Lu2O2(O2) (C2/m, No. 12); r²SCAN; largest principal value of the r2SCAN BTE lattice thermal conductivity tensor at room temperature: 22.57 W m-1 K-1
Cd5OS4 (I-4, No. 82), temperature: 300; r²SCAN; largest principal value of the r2SCAN BTE lattice thermal conductivity tensor at room temperature: 7.13 W m-1 K-1; mean κ_lat at room temperature with no phonon–isotope scattering (r2SCAN phonon BTE): 6.72 W m-1 K-1; four-phonon scattering fraction for heat-carrying modes at room temperature from the Boltzmann transport equation with r2SCAN: 22.0 %; MFP below which phonons contribute 50% of κ_lat at room temperature (r²SCAN, BTE): 117.2 nm; a-axis lattice thermal conductivity at room temperature (r2SCAN, phonon BTE): 7.13 W m-1 K-1; component of the lattice thermal conductivity tensor along b at room temperature (DFT-r2SCAN, BTE): 7.13 W m-1 K-1
Mg4ZnS5 (R3m, No. 160); r2SCAN+rVV10; largest principal value of the r2SCAN BTE lattice thermal conductivity tensor at room temperature: 20.30 W m-1 K-1
Y2SiTe (R-3m, No. 166), temperature: 300, grain: 1; r2SCAN+rVV10 (remark: without scattering by electrons; metallic, and in good metals electrons carry most of the heat; the lattice part leaves out scattering by electrons, so may be too high); largest principal value of the r2SCAN BTE lattice thermal conductivity tensor at room temperature: 15.93 W m-1 K-1; mean κ_lat at room temperature with no phonon–isotope scattering (r2SCAN phonon BTE): 16.00 W m-1 K-1; a-axis lattice thermal conductivity at room temperature (r2SCAN, phonon BTE): 14.69 W m-1 K-1; component of the lattice thermal conductivity tensor along b at room temperature (DFT-r2SCAN, BTE): 14.69 W m-1 K-1; lattice thermal conductivity along [001] at room temperature obtained by solving the BTE with r2SCAN force constants: 15.93 W m-1 K-1
YCuTe2 (P2/m, No. 10); r²SCAN; largest principal value of the r2SCAN BTE lattice thermal conductivity tensor at room temperature: 2.38 W m-1 K-1; r2SCAN isotope effect P = (κ_pure − κ_nat)/κ_nat on the lattice thermal conductivity at room temperature: 0.38 %
SiPN3 (P2_1, No. 4); r²SCAN; largest principal value of the r2SCAN BTE lattice thermal conductivity tensor at room temperature: 118.31 W m-1 K-1
LuPaO4 (P4/mmm); r²SCAN; largest principal value of the r2SCAN BTE lattice thermal conductivity tensor at room temperature: 10.91 W m-1 K-1
Sr2Zr7O16 (R-3, No. 148), temperature: 300; r²SCAN; largest principal value of the r2SCAN BTE lattice thermal conductivity tensor at room temperature: 6.69 W m-1 K-1; mean κ_lat at room temperature with no phonon–isotope scattering (r2SCAN phonon BTE): 6.03 W m-1 K-1; four-phonon scattering fraction for heat-carrying modes at room temperature from the Boltzmann transport equation with r2SCAN: 4.0 %; MFP below which phonons contribute 50% of κ_lat at room temperature (r²SCAN, BTE): 39.1 nm; a-axis lattice thermal conductivity at room temperature (r2SCAN, phonon BTE): 5.67 W m-1 K-1; component of the lattice thermal conductivity tensor along b at room temperature (DFT-r2SCAN, BTE): 5.67 W m-1 K-1
Al2SbP (I-42d, No. 122); r²SCAN; largest principal value of the r2SCAN BTE lattice thermal conductivity tensor at room temperature: 32.11 W m-1 K-1
chalcopyrite AGSe; r²SCAN; largest principal value of the r2SCAN BTE lattice thermal conductivity tensor at room temperature: 0.83 W m-1 K-1
LiCuIn2Se4 (I-4, No. 82); r²SCAN; largest principal value of the r2SCAN BTE lattice thermal conductivity tensor at room temperature: 6.28 W m-1 K-1
Sr4LaO(BO3)3 (Cm); r²SCAN; largest principal value of the r2SCAN BTE lattice thermal conductivity tensor at room temperature: 1.37 W m-1 K-1
auric oxide (Au2O3) (Fdd2, No. 43); r²SCAN; largest principal value of the r2SCAN BTE lattice thermal conductivity tensor at room temperature: 51.10 W m-1 K-1
chalcopyrite LGSe; r²SCAN; largest principal value of the r2SCAN BTE lattice thermal conductivity tensor at room temperature: 13.46 W m-1 K-1
spinel magnesium scandium sulfide, temperature: 300; r2SCAN+rVV10; largest principal value of the r2SCAN BTE lattice thermal conductivity tensor at room temperature: 10.44 W m-1 K-1; mean κ_lat at room temperature with no phonon–isotope scattering (r2SCAN phonon BTE): 10.52 W m-1 K-1; four-phonon scattering fraction for heat-carrying modes at room temperature from the Boltzmann transport equation with r2SCAN: 6.3 %; MFP below which phonons contribute 50% of κ_lat at room temperature (r²SCAN, BTE): 125.6 nm; a-axis lattice thermal conductivity at room temperature (r2SCAN, phonon BTE): 10.44 W m-1 K-1; component of the lattice thermal conductivity tensor along b at room temperature (DFT-r2SCAN, BTE): 10.44 W m-1 K-1
Al2Ge4O11 (P-1, No. 2); r2SCAN+rVV10; largest principal value of the r2SCAN BTE lattice thermal conductivity tensor at room temperature: 10.69 W m-1 K-1